DFT results

Zn3CdSSeTe2 (No. 8) was studied in MACE-MPA-0 (machine-learned potential), where its G_VRH equals 19.90 GPa, its Hill Young's modulus E_H equals 52.43 GPa, its maximum zone-centre phonon frequency ω_max of the modelled cell equals 253.3 1/cm, its excess enthalpy over a mechanical mixture of I-42m Cd4SSeTe2 and I-42m Zn4SSeTe2 equals 4.710 meV/atom, its ν (Hill average) equals 0.317 and its polycrystalline P-wave velocity equals 3.805 km s⁻¹.
Sr5MgO6 (C2/m) was studied in MACE-MPA-0 (machine-learned potential), where its G_VRH equals 49.44 GPa, its Hill Young's modulus E_H equals 124.4 GPa, its ν (Hill average) equals 0.258, its polycrystalline P-wave velocity equals 5.665 km s⁻¹, its polycrystalline transverse sound velocity equals 3.236 km s⁻¹ and its Debye characteristic temperature from elastic data equals 421.6 K.
Hf2TiRu3Fe3Sn3 (No. 44) was studied in SevenNet-0 (machine-learned potential), where its G_VRH equals 22.77 GPa, its Hill Young's modulus E_H equals 65.06 GPa, its ν (Hill average) equals 0.429, its polycrystalline P-wave velocity equals 4.090 km s⁻¹, its polycrystalline transverse sound velocity equals 1.446 km s⁻¹ and its Debye characteristic temperature from elastic data equals 195.6 K.
La3Tl2Ga (No. 164) was studied in PET-MAD-S 1.6 (machine-learned potential), where its G_VRH equals 6.85 GPa, its Hill Young's modulus E_H equals 19.62 GPa, its elastic stiffness constant C11 equals 65.82 GPa, its elastic stiffness constant C12 equals 49.49 GPa, its elastic stiffness constant C13 equals 31.09 GPa and its elastic stiffness constant C33 equals 77.92 GPa.
Within MACE-MPA-0 (machine-learned potential), Au2AgSn (No. 123) is found to have a G_VRH of 12.56 GPa, a Hill Young's modulus E_H of 35.86 GPa, an elastic stiffness constant C11 of 85.14 GPa, an elastic stiffness constant C12 of 78.57 GPa, an elastic stiffness constant C13 of 77.43 GPa and an elastic stiffness constant C33 of 128.5 GPa.
Within PET-MAD-S 1.6 (machine-learned potential), InSnIBr2 (No. 12) is found to have a G_VRH of 4.50 GPa, a Hill Young's modulus E_H of 11.71 GPa, a maximum zone-centre phonon frequency ω_max of the modelled cell of 160.5 1/cm, an excess enthalpy over a mechanical mixture of C2/m InSnI3 and C2/m InSnBr3 of 2.906 meV/atom, a ν (Hill average) of 0.300 and a polycrystalline P-wave velocity of 1.892 km s⁻¹.
BaBePH (No. 156) was studied in GGA-PBEsol, where its G_VRH equals 47.94 GPa, its Hill Young's modulus E_H equals 115.1 GPa, its elastic stiffness constant C11 equals 132.2 GPa, its elastic stiffness constant C12 equals 25.66 GPa and its elastic stiffness constant C13 equals 37.51 GPa.
TiIrAl4 (No. 65) was studied in SevenNet-l3i5 (machine-learned potential), where its G_VRH equals 44.54 GPa, its Hill Young's modulus E_H equals 117.3 GPa, its ν (Hill average) equals 0.317, its polycrystalline P-wave velocity equals 5.587 km s⁻¹, its polycrystalline transverse sound velocity equals 2.893 km s⁻¹ and its Debye characteristic temperature from elastic data equals 367.2 K.
Be3Zn5S5Se3 (No. 156) was studied in PET-OMat-S+D3(BJ) (machine-learned potential), where its G_VRH equals 35.45 GPa, its Hill Young's modulus E_H equals 92.02 GPa, its elastic stiffness constant C11 equals 120.8 GPa, its elastic stiffness constant C12 equals 52.50 GPa, its elastic stiffness constant C13 equals 44.76 GPa and its elastic stiffness constant C33 equals 161.1 GPa.
Within PET-OMat-S (machine-learned potential), Yb2AgRu3Si4 (C222) is found to have a G_VRH of 65.66 GPa, a Hill Young's modulus E_H of 170.9 GPa, a maximum zone-centre phonon frequency ω_max of the modelled cell of 453.5 1/cm, an excess enthalpy over a mechanical mixture of I4/mmm YbRu2Si2 and I4/mmm YbAg2Si2 of 41.72 meV/atom, a ν (Hill average) of 0.302 and a polycrystalline P-wave velocity of 5.176 km s⁻¹.
GdY3O4F4 (No. 8) was studied in SevenNet-0 (machine-learned potential), where its G_VRH equals 57.25 GPa, its Hill Young's modulus E_H equals 148.6 GPa, its maximum zone-centre phonon frequency ω_max of the modelled cell equals 529.4 1/cm, its excess enthalpy over a mechanical mixture of R-3m GdOF and R-3m YOF equals 1.046 meV/atom, its ν (Hill average) equals 0.298 and its polycrystalline P-wave velocity equals 5.903 km s⁻¹.
MgHgSn2P4 (No. 82) was studied in MACE-MPA-0 (machine-learned potential), where its G_VRH equals 19.83 GPa, its Hill Young's modulus E_H equals 54.08 GPa, its elastic stiffness constant C11 equals 84.54 GPa, its elastic stiffness constant C12 equals 57.26 GPa, its elastic stiffness constant C13 equals 57.19 GPa and its elastic stiffness constant C33 equals 83.98 GPa.
Re3SnGe2 (P6/mmm) was studied in GGA-PBEsol, where its G_VRH equals 66.93 GPa, its Hill Young's modulus E_H equals 180.5 GPa, its elastic stiffness constant C11 equals 328.0 GPa, its elastic stiffness constant C12 equals 219.5 GPa, its elastic stiffness constant C13 equals 105.2 GPa and its elastic stiffness constant C33 equals 295.7 GPa.
Within SevenNet-l3i5 (machine-learned potential), Ta5Re (P4/mmm) is found to have a G_VRH of 24.73 GPa, a Hill Young's modulus E_H of 71.51 GPa, an elastic stiffness constant C11 of 273.6 GPa, an elastic stiffness constant C12 of 204.2 GPa, an elastic stiffness constant C13 of 185.9 GPa and an elastic stiffness constant C33 of 271.3 GPa.
HfNb3C2P2 (No. 156) was studied in PET-MAD-S 1.6 (machine-learned potential), where its G_VRH equals 128.3 GPa, its Hill Young's modulus E_H equals 316.7 GPa, its elastic stiffness constant C11 equals 323.3 GPa, its elastic stiffness constant C12 equals 114.4 GPa, its elastic stiffness constant C13 equals 134.5 GPa and its elastic stiffness constant C33 equals 382.4 GPa.
HfRuI2Br4 (No. 12) was studied in rVV10, where its G_VRH equals 8.21 GPa, its Hill Young's modulus E_H equals 21.29 GPa, its maximum zone-centre phonon frequency ω_max of the modelled cell equals 228.9 1/cm and its ν (Hill average) equals 0.296.
Within PET-OMat-S+D3(BJ) (machine-learned potential), CdHgSb4S8 (No. 12) is found to have a G_VRH of 15.29 GPa, a Hill Young's modulus E_H of 40.07 GPa, a maximum zone-centre phonon frequency ω_max of the modelled cell of 328.5 1/cm, an excess enthalpy over a mechanical mixture of C2/m HgSb2S4 and C2/m CdSb2S4 of 7.136 meV/atom and a ν (Hill average) of 0.310.
Within MACE-MPA-0 (machine-learned potential), In2Ga2S5Se (No. 5) is found to have a G_VRH of 17.00 GPa, a Hill Young's modulus E_H of 47.38 GPa, a ν (Hill average) of 0.393, a polycrystalline P-wave velocity of 4.515 km s⁻¹, a polycrystalline transverse sound velocity of 1.894 km s⁻¹ and a Debye characteristic temperature from elastic data of 230.0 K.
Ni6InSn (P-6m2) was studied in MACE-MPA-0 (machine-learned potential), where its G_VRH equals 63.14 GPa, its Hill Young's modulus E_H equals 167.2 GPa, its elastic stiffness constant C11 equals 241.1 GPa, its elastic stiffness constant C12 equals 121.0 GPa, its elastic stiffness constant C13 equals 106.2 GPa and its elastic stiffness constant C33 equals 273.9 GPa.
Within PET-MAD-S 1.6 (machine-learned potential), RhAsSe (Pca21) is found to have a G_VRH of 83.79 GPa, a Hill Young's modulus E_H of 208.3 GPa, a ν (Hill average) of 0.243, a polycrystalline P-wave velocity of 5.543 km s⁻¹, a polycrystalline transverse sound velocity of 3.231 km s⁻¹ and a Debye characteristic temperature from elastic data of 409.4 K.
Ga3PAsN (No. 44) was studied in PET-OMAD-S (machine-learned potential), where its G_VRH equals 47.92 GPa, its Hill Young's modulus E_H equals 122.9 GPa, its ν (Hill average) equals 0.283, its Vickers hardness predicted by an empirical model equals 7.235 GPa, its polycrystalline P-wave velocity equals 5.521 km s⁻¹ and its polycrystalline transverse sound velocity equals 3.039 km s⁻¹.
SrAgAuGe2 (No. 119) was studied in PET-OMat-S (machine-learned potential), where its G_VRH equals 27.05 GPa, its Hill Young's modulus E_H equals 70.81 GPa, its elastic stiffness constant C11 equals 104.2 GPa, its elastic stiffness constant C12 equals 23.51 GPa, its elastic stiffness constant C13 equals 51.58 GPa and its elastic stiffness constant C33 equals 99.27 GPa.
Within DFT-LDA, K2Na2SeTe (No. 99) is found to have a G_VRH of 12.43 GPa, a Hill Young's modulus E_H of 31.71 GPa, an elastic stiffness constant C11 of 43.30 GPa, an elastic stiffness constant C12 of 8.70 GPa and an elastic stiffness constant C13 of 17.43 GPa.
rutile (TiO2) was studied in GGA-PBEsol, where its G_VRH equals 110.2 GPa, its Hill Young's modulus E_H equals 284.5 GPa, its relative energy (anatase structure taken as zero) equals 19.85 meV/atom and its ν (Hill average) equals 0.291. As measured, TiO2 (P42/mnm) has a shear modulus of 112.4 GPa (rutile, ultrasonic), a Young's modulus of 290 GPa (rutile) and a Poisson's ratio of 0.29 (rutile, isotropic polycrystalline average).
Within PET-OMat-S (machine-learned potential), Cd3Zn3S2Se4 (No. 156) is found to have a G_VRH of 20.40 GPa, a Hill Young's modulus E_H of 54.05 GPa, an elastic stiffness constant C11 of 76.44 GPa, an elastic stiffness constant C12 of 39.05 GPa, an elastic stiffness constant C13 of 33.60 GPa and an elastic stiffness constant C33 of 98.53 GPa.
Mg2Rh4GaSi (No. 123) was studied in MACE-MPA-0 (machine-learned potential), where its G_VRH equals 79.30 GPa, its Hill Young's modulus E_H equals 205.8 GPa, its elastic stiffness constant C11 equals 279.1 GPa, its elastic stiffness constant C12 equals 113.5 GPa, its elastic stiffness constant C13 equals 119.3 GPa and its elastic stiffness constant C33 equals 260.8 GPa.
Cs5CuO2Te (No. 123) was studied in GAM, where its G_VRH equals 6.33 GPa, its Hill Young's modulus E_H equals 16.76 GPa, its elastic stiffness constant C11 equals 26.94 GPa, its elastic stiffness constant C12 equals 8.45 GPa and its elastic stiffness constant C13 equals 12.08 GPa.
Within PET-OMat-S (machine-learned potential), AgAu2Al (No. 194) is found to have a G_VRH of 21.94 GPa, a Hill Young's modulus E_H of 61.49 GPa, an elastic stiffness constant C11 of 133.7 GPa, an elastic stiffness constant C12 of 109.4 GPa, an elastic stiffness constant C13 of 78.83 GPa and an elastic stiffness constant C33 of 137.8 GPa.
Within PET-OMAD-S (machine-learned potential), Mg3Y2Zr (No. 123) is found to have a G_VRH of 24.24 GPa, a Hill Young's modulus E_H of 62.05 GPa, an elastic stiffness constant C11 of 58.46 GPa, an elastic stiffness constant C12 of 40.51 GPa, an elastic stiffness constant C13 of 41.62 GPa and an elastic stiffness constant C33 of 58.69 GPa.
Cs3LaIn2S6 (No. 8) was studied in GGA-PBEsol, where its G_VRH equals 18.51 GPa, its Hill Young's modulus E_H equals 48.43 GPa, its ν (Hill average) equals 0.308, its polycrystalline P-wave velocity equals 3.747 km s⁻¹ and its polycrystalline transverse sound velocity equals 1.972 km s⁻¹.
Within MACE-MPA-0 (machine-learned potential), Hf3ZrC (No. 221) is found to have a G_VRH of 55.24 GPa, a Hill Young's modulus E_H of 143.9 GPa, an elastic stiffness constant C11 of 193.3 GPa, an elastic stiffness constant C12 of 85.42 GPa, an elastic stiffness constant C44 of 56.12 GPa and a ν (Hill average) of 0.302.
Within PET-OMat-S (machine-learned potential), NbCu3 (No. 139) is found to have a G_VRH of 43.12 GPa, a Hill Young's modulus E_H of 118.3 GPa, an elastic stiffness constant C11 of 245.8 GPa, an elastic stiffness constant C12 of 71.40 GPa, an elastic stiffness constant C13 of 144.7 GPa and an elastic stiffness constant C33 of 173.6 GPa.